{"formula": "Al1 Ru3 Ta2 (110) surface", "sg": "P4/mmm", "case": "8.8 Å thick film", "xc": "HSE06", "work function [eV]": 4.69}
{"formula": "Cu1 O2 Sr1 (100) surface", "sg": "Cmcm", "case": "7.2 Å thick film", "xc": "HSE06", "work function [eV]": 2.12}
{"formula": "Lu2 O7 Si2", "sg": "P21/c", "case": "neutral O vacancy defect (Vac(O)) (site 3 of 4), 44-atom cell, μ_i = μ_i(pure element)", "xc": "r2SCAN+D3(BJ)-ATM", "remark": "doubtful: it includes the strain energy of another functional's geometry", "formation energy [eV]": 6.51}
{"formula": "Co1 Ir2 Ru1", "sg": "I-4m2", "xc": "BLYP", "density of states within about 0.4 eV of the Fermi level [states/eV per atom]": 1.245}
{"formula": "Li2WO4-IV", "sg": "C2/c", "xc": "HSE06", "shortest distance between two atoms [Å]": 1.779}
{"formula": "Ba3 Nb2 O9 Sr1", "sg": "P-3m1", "xc": "PBEsol", "elastic constant C44 [GPa]": 52.24, "Poisson's ratio (Hill average)": 0.269, "longitudinal speed of sound in a polycrystal [km/s]": 5.262, "transverse speed of sound in a polycrystal [km/s]": 2.958, "elastic Debye temperature [K]": 393.2}
{"formula": "Mg1 Se4 Te1 Zn4 (010) surface", "sg": "Imm2", "case": "6.1 Å thick film", "xc": "PBEsol", "calculated band gap [eV]": 1.52}
{"formula": "Ga1 In1 Li1 Na1 S4", "sg": "I-4", "xc": "PBEsol", "remark": "doubtful", "lattice constant c [Å]": 10.49}
{"formula": "Ag1 Cl6 In1 Li2", "sg": "R3", "case": "neutral interstitial In (In(i)), cell size N_atoms = 30", "xc": "r2SCAN", "largest shift of a host atom [Å]": 1.142}
{"formula": "As2 Ga2 In1 Sb1 (100) surface", "sg": "I-4m2", "case": "6.3 Å thick film", "xc": "r2SCAN", "calculated band gap [eV]": 0.28}
{"formula": "Cu2 Ge1 Pd6 (10-10) surface", "sg": "P-62m", "case": "18.8 Å thick film", "xc": "WC", "work function [eV]": 4.81}
{"formula": "Ag5 O6 Pb2", "sg": "P-31m", "case": "neutral Ag vacancy defect (Vac(Ag)) (3-fold site), cell size N_atoms = 26", "xc": "r2SCAN", "density of states within about 0.4 eV of the Fermi level [states/eV per atom]": 0.072}
{"formula": "Al2 As2 Ga7 In1 Sb8", "sg": "Pm", "xc": "N12", "energy of mixing from In4AlAsSb4 and Ga4AlAsSb4 in the R3m structure [meV/atom]": 8.846}
{"formula": "Ag2 Ba1 Ga2 Mg2 (10-11) surface", "sg": "R-3m", "case": "11.6 Å thick film", "xc": "LDA", "remark": "doubtful: it includes the strain energy of another functional's geometry", "surface energy [J/m²]": 1.04}
{"formula": "Pd5 Ti4 Zn1", "sg": "P4/mmm", "case": "Ni on the Pd site (Ni(Pd)) (site 3 of 3), site fraction 1/20", "xc": "PBEsol", "remark": "doubtful", "spin polarisation near the Fermi level [%]": 0.00, "net spin moment of the cell [μB]": 1.886}
{"formula": "Al5 Rh1 W2", "sg": "P4/mmm", "xc": "r2SCAN", "density of states within about 0.4 eV of the Fermi level [states/eV per atom]": 0.547}
{"formula": "Bi1 Ca1 Mg1 (100) surface", "sg": "I4/mmm", "case": "6.8 Å thick film", "xc": "r2SCAN", "surface energy [J/m²]": 0.81}
{"formula": "TiMnPtAl", "sg": "F-43m", "case": "(110) surface, 4.2 Å film", "xc": "r2SCAN+rVV10", "remark": "doubtful", "work function [eV]": 4.41}
{"formula": "Cl2 Cs2 I2 Sn1", "sg": "I4/mmm", "case": "neutral Cl vacancy defect (Vac(Cl)), cell size N_atoms = 35", "xc": "r2SCAN", "mean outward shift of the defect site's first shell of neighbours [Å]": -0.781, "largest shift of a host atom [Å]": 0.781}
{"formula": "Ge1 I6 Mn2", "sg": "P-31m", "case": "sheet, 1-layer-thick film", "xc": "rVV10", "remark": "not the ground state", "cleavage energy [J/m²]": 0.28}
{"formula": "La1 Na1 O6 Ti2", "sg": "R3", "xc": "HSE06", "calculated widest gap near the Fermi level [eV]": 3.809, "calculated gap between filled and empty levels [eV]": 3.809}
{"formula": "ScCuSnSe2Te", "sg": "Cmcm", "case": "Tl substituting for Sn, 1 in 6", "xc": "HSE06", "substitution energy [eV]": -0.26}
{"formula": "Ni1 O2", "sg": "P63mc", "xc": "HSE06+D3", "calculated band gap [eV]": 2.65}
{"formula": "NiAs-type NbS", "sg": "P63/mmc", "case": "(10-10) surface, 16.9 Å film", "xc": "r2SCAN+D3(BJ)-ATM", "surface energy [J/m²]": 1.12}
{"formula": "Ba2 Ir1 O6 Zn1", "sg": "Fm-3m", "case": "F on the O site (F(O)), site fraction 1/18", "xc": "r2SCAN+D3(BJ)-ATM", "remark": "not the ground state; doubtful: it includes the strain energy of another functional's geometry", "substitution energy [eV]": -1.69}
{"formula": "YFe6Si6", "sg": "P6/mmm", "case": "(10-11) surface, 11.1 Å film", "xc": "r2SCAN", "net magnetic moment [μB per atom]": 1.00}
{"formula": "Ag1 Ta8", "sg": "I4/mmm", "xc": "HSE06", "calculated band gap [eV]": 0.00}
{"formula": "Mg5Au3", "sg": "I4/mcm", "case": "(101) surface, 11.9 Å film", "xc": "PBEsol", "surface energy [J/m²]": 1.01}
{"formula": "Cs1 K2 S2 Tl1", "sg": "Pmn21", "xc": "optB88-vdW", "hole mass (harmonic mean over directions) [m_e]": 1.216}
{"formula": "Sr4 Zn1 (101) surface", "sg": "I4/m", "case": "7.5 Å thick film", "xc": "WC", "density of states within about 0.2 eV of the Fermi level [states/eV per atom]": 1.010}
{"formula": "Hf2 Se4 Te6 Zr3", "sg": "Cm", "case": "sheet, 1-layer-thick film", "xc": "rev-vdW-DF2", "work function [eV]": 5.00}
{"formula": "Bi1 P1 Sc2", "sg": "R-3m", "xc": "r2SCAN+SOC", "calculated band gap [eV]": 0.00}